PET-MAD-S 1.6+D3(BJ) (machine-learned potential) gives Hf$_2$PtS$_5$Se (P3m1) (+2% uniaxial strain along [1-100]) a V/N of 21.6 Å³ per atom.
HSE06+BSE gives Hf$_3$SnO$_8$ (hafnium tin oxide) (I$\bar{4}$2m) (+3.6% biaxial strain in the (001) plane) an index of refraction at 589 nm (excitons included) of 2.230.